Calculated properties

r²SCAN predicts that missing oxygen atom in amorphous In-Ga-Zn oxide with In, Ga and Zn in the atomic ratio 1:3:6 (154-atom model no. 2) (remark: a learned potential made the glass; not checked against measurements; the RPA puts such levels lower in energy; corrected for the glass's own relaxation) has a +2/0 transition level depth below the conduction band edge, from the global-minimum site of each charge state of -0.33 eV. harmonic transition-state theory on r²SCAN+rVV10//rev-vdW-DF2 gives scission of chemisorbed SiI into I and Si adatoms on Si-terminated NiSi2(111) (remark: the same calculation in rev-vdW-DF2 missed its lab check on barriers; the saddle is mainly another motion than the bond's breaking) a base-10 logarithm of the forward reaction rate constant in s⁻¹ at 200 °C of 7.6, a base-10 logarithm of the forward reaction rate constant in s⁻¹ at 300 °C of 8.5, a base-10 logarithm of the forward reaction rate constant in s⁻¹ at 400 °C of 9.1 and a log10 k_b (s⁻¹ per site, unit coverages) at 300 °C of 4.9. HSE06 ΔSCF on r²SCAN geometries gives Zr on Si's site next to interstitial O in alpha-quartz SiO2 in P3221 (charge 0, atom: Zr with 5 O at 1.94 to 2.17 Å, part of the defect) (remark: such values missed their lab check, which had only other elements) a ΔE_B(Zr 3d) relative to Zr_Si (q = 0) of 0.06 eV. ωB97M-V//ωB97X-D3(BJ) gives the gas-phase dissociation AcOnBu⁺ (rearranged) → CH3C(O)OCH2 + nPr⁺ (rearranged) (parent molecule: butyl acetate) (remark: not checked against measurements; a structure keeps a stray imaginary mode) a 0 K dissociation energy of 1.94 eV. PBEsol ΔSCF on r²SCAN+rVV10 geometries gives a surface Co atom (bonded to 7 Si, and to Ti of the adsorbate; 0.5 Å below the adsorbate-free surface's top heavy atom) beside intact adsorbed TiF4 on adsorbate-free CoSi2(111) cut to expose an intact Si-Co-Si sandwich layer (at a coverage of 0.91/nm²) (remark: its lab check passed, but had no case like this) a ΔBE(Co 2p3/2) vs. the substrate peak of 0.19 eV. HSE06+D3(BJ)//r²SCAN+rVV10 predicts that a 6-atom Ag cluster on a single sheet of h-BN (before reaction with the surface) (remark: the same calculation in r2SCAN+rVV10 missed its lab check) has an energy of the heaped or upright form less the flat-lying form of 0.18 eV. RPBE//rev-vdW-DF2 gives an adlayer of cod on Si-terminated IrSi(011) (axes b < a < c) (1.57 nm² cell, cod: 1,5-cyclooctadiene) (remark: not checked against measurements; a forced packing, past saturation) an average adsorption energy per adsorbate at a coverage of 4.4 nm⁻² (negative if bound) of 2.29 eV. B3LYP-D4/C-PCM with no outer waters gives the aqueous species In(H2PO4)2(H2O)4⁺ (octahedral, singlet, ligand bound by 2 phosphoryl O, protonated at phosphoryl O ×4; ligand, in any protonation state: phosphate) an O–H bond length of the H with the most positive partial charge of 0.973 Å, a zero-point vibrational energy (ZPVE) of 467.1 kJ/mol and a number of atoms directly bonded to the indium atom of 6. transition-state theory on HSE06-D3(BJ)//r²SCAN+rVV10 predicts that the reaction Mo(CO)6 → Mo(CO)5* + CO at a full inhibitor layer of ethanol (bound by EtOH + OH* → C2H5O* + H2O; 5.4 per nm²), less one molecule per cell, on amorphous Al2O3 surface with an OH density of 7.2 nm⁻² (1.11 nm² supercell, gas pressure 10 Pa) (remark: not checked against measurements; an unconfirmed saddle; one patch of a glass that a learned potential made; the separated products may be too high; the slab has a lower form; with estimated vibrations) has a log10 of the net rate per site in s⁻¹ at 150 °C, ignoring competing reactions of -32.8, a log10 of the net rate per site in s⁻¹ at 250 °C, ignoring competing reactions of -26.6 and a log10 of the net rate per site in s⁻¹ at 350 °C, ignoring competing reactions of -22.3. optB88-vdW//rev-vdW-DF2 gives the reaction of adsorbed NH2 with adsorbed O to give adsorbed NH and adsorbed OH on Al-terminated γ-TiAl(110) (remark: the same calculation in rev-vdW-DF2 missed its lab check; the saddle has no imaginary mode on a rigid slab; a lower minimum lies just before the saddle) an activation barrier with respect to the separately adsorbed reactants of 1.04 eV. scalar-relativistic r²SCAN gives the aluminum–tin neutral-atom pair in isolation (lowest-lying electronic state obtained) a relative energy E_rel of the second-lowest vs. the lowest electronic configuration found at 1.1 Å of 0.28 eV, a relative energy E_rel of the second-lowest vs. the lowest electronic configuration found at 1.2 Å of 0.49 eV, a relative energy E_rel of the second-lowest vs. the lowest electronic configuration found at 1.3 Å of 0.69 eV, a relative energy E_rel of the second-lowest vs. the lowest electronic configuration found at 1.4 Å of 0.89 eV, a relative energy E_rel of the second-lowest vs. the lowest electronic configuration found at 1.8 Å of 0.86 eV and a relative energy E_rel of the second-lowest vs. the lowest electronic configuration found at 2 Å of 0.15 eV. transition-state theory on r²SCAN+rVV10 predicts that the reaction N-H* + MoOF4 → N-MoOF3* + HF at a full inhibitor layer of acetylacetone (enol) (bound by Hacac + NH2* → C5H7O2* + NH3; 3.4 per nm²) on amorphous Si3N4 with 4.3 NH2 and 4.3 NH per 100 Å² of surface (1.16 nm² supercell, gas pressure 10 Pa) (remark: not checked against measurements; its edge-sharing tetrahedra may be unusually reactive; one patch of a glass that a learned potential made; the slab has a lower form; with estimated vibrations) has an E_A (Arrhenius) for volatile product desorption at 400 °C of 0.27 eV, a log10 of the prefactor of desorption of the gaseous product in s⁻¹ at 400 °C of 14.2 and a log10 k in s⁻¹ for the product desorption step at 400 °C of 12.2.